First-principles data

Zn2SnO4 (space group No. 91), Ag interstitial defect by DFT-HSE06 (remark: a lower state may be missing; a charge may not be stable; this method missed its lab check on levels) → ZPL position for electron capture by a center of charge +2 2.44 eV, Franck–Condon relaxation energy on electron trapping by the +2 charge state 1.00 eV, PL peak position for radiative electron capture by the +2 charge state 1.44 eV, luminescence band width at room temperature for capture of an electron by the defect with charge +2 0.63 eV